Computed values

Crystal  Symmetry  Theory  Bulk modulus K [GPa]
RuSi$_2$Y  P2$_1$/m  DFT (r2SCAN)  140